When an In atom (bonded to 5 O; 2.68 Å from the defect) at an O vacancy with one H 4.4 Å away (charge -1; as H on metal; the missing O was bonded to 3 In; the metals nearest to the vacant site are In at 1.5 Å, In at 2.2 Å, Ga at 2.5 Å, In at 2.7 Å and In at 3.5 Å) in amorphous In-Ga-Zn-O (In:Ga:Zn = 3:1:2) is calculated with LAK on r2SCAN geometries (remark: such values missed their lab check, which had only other elements; a learned potential made the glass; it may ionize in a larger cell; metals trap two of the electrons, and in HSE06 such forms are almost never as stable as charge +1; includes a lasting rearrangement of the glass), the indium-115 quadrupolar coupling C_Q is -221 MHz.